Rb3SeS2 [P-62m]
functional: r2SCAN+rVV10
bulk modulus: 18 GPa

calcium zinc oxide Ca3ZnO [No. 221]
functional: r2SCAN+rVV10, with independent particles
Im(ñ) of the film at 193 nm: 1.37
n_film(193 nm): 1.04

magnesium bismuth nitride Mg2BiN [No. 63]
functional: r2SCAN meta-GGA
volume per atom: 18.9 Å^3/atom

Ti2(PO4)3 [R-3c]
functional: HSE06 hybrid DFT
net magnetic moment μ: 0.06 μ_B/atom

Zr2CoNi [Amm2]
functional: r2SCAN meta-GGA
density ρ: 7.60 g/cm3
decomposition energy ΔE_d (compound minus competing phases): 49 meV/atom
cohesive energy (E_coh): 5.51 eV atom⁻¹
total density of states (TDOS) at E_F: 0.79 per eV per atom

K2Zn6O7 [P42/mnm]
functional: r2SCANh
net magnetic moment μ: 0.00 μ_B/atom

PbPo [No. 225], (100) surface
functional: r2SCAN meta-GGA
E_vac − E_VBM: 4.62 eV

Ca3SbBO3 [No. 194], temperature: 300, mass of: Ca, mass: 87.6
functional: Boltzmann equation in r2SCAN+rVV10, with Ca's mass set to 87.6
r2SCAN Boltzmann-transport lattice thermal conductivity κ_lat at room temperature, averaged over x, y and z, with the mass of one element artificially changed: 2.54 W/m-K
phonon thermal conductivity κ_ph in the highest-κ direction at room temperature, from the Boltzmann equation with r2SCAN and a modified mass for one element: 2.85 W/m-K
lattice thermal conductivity along the least conductive direction at room temperature (BTE, r2SCAN, one element's atomic mass modified): 2.39 W/m-K
r2SCAN-BTE phonon thermal conductivity anisotropy factor (highest/lowest direction) at room temperature after changing the atomic mass of one element: 1.19
κ_lat (avg., isotopically pure, 300 K, r2SCAN-BTE, mass of one element modified): 2.60 W/m-K
mean relative phonon linewidth at room temperature (BTE, r2SCAN, one element's mass changed): 3.75 %

TaMn3Pd12 intermetallic [No. 123]
functional: r2SCAN, with independent particles
Im(ñ) of the film at 248 nm: 2.36
n_film(248 nm): 1.28

Tb4PtGa12 intermetallic [No. 229]
functional: r2SCAN, from the optical spectrum
intraband plasma energy ħω_p: 3.64 eV

Zn2SiS4 [I-4]
functional: B3LYP, of the electrons alone, at long wavelengths
double refraction: 0.028
index of refraction: 2.233

TaNi6In intermetallic [No. 123]
functional: r2SCAN+rVV10
formation energy from the elements: -0.24 eV atom⁻¹

magnesium zinc sulfide Mg2ZnS3 [No. 9]
functional: Boltzmann equation in r2SCAN+rVV10
ratio of maximum to minimum directional lattice thermal conductivity at room temperature from the Boltzmann transport equation with the r2SCAN functional: 1.20
worst-direction phonon thermal conductivity k_ph at room temperature (Boltzmann transport, r2SCAN): 11.56 W/m-K
average relative linewidth ⟨Γ/ω⟩ at room temperature from the r2SCAN phonon Boltzmann equation: 0.90 %
average κ_L at room temperature (BTE, r2SCAN): 12.75 W/m-K

pyrochlore Y2Ge2O7 [No. 227]
functional: Boltzmann equation in r2SCAN
off-diagonal share of the lattice thermal conductivity at room temperature from r2SCAN Boltzmann transport: 7.67 %
ratio of maximum to minimum directional lattice thermal conductivity at room temperature from the Boltzmann transport equation with the r2SCAN functional: 1.00
worst-direction phonon thermal conductivity k_ph at room temperature (Boltzmann transport, r2SCAN): 7.61 W/m-K
mode-averaged phonon linewidth normalized by frequency at room temperature with the r2SCAN meta-GGA: 2.3 %
average κ_L at room temperature (BTE, r2SCAN): 7.61 W/m-K

InGeSe [No. 166]
functional: HSE06 hybrid DFT
n-type Fermi surface complexity factor N_v*K* from HSE06: 0.9
HSE06 conduction-band effective mass in the light-mass direction: 0.08 m_0
maximum eigenvalue of the electron effective mass tensor at the HSE06 level: 0.08 m_0
smallest HSE06 direct gap between the first and second conduction bands near the band edge: 0.87 eV
assured HSE06 conduction-band complexity factor: 0.9
assured conduction-band density of states effective mass at the HSE06 level: 0.08 m_0

mcbirneyite (Cu3V2O8), double counting: following, kelvin: 600
functional: r2SCAN+DMFT at 600 K, paramagnetic
DMFT long-time local moment along one axis in the paramagnetic state, maximum over sites: 0.84 Bohr magnetons
highest DMFT-calculated instantaneous local moment along the quantization axis: 0.94 Bohr magnetons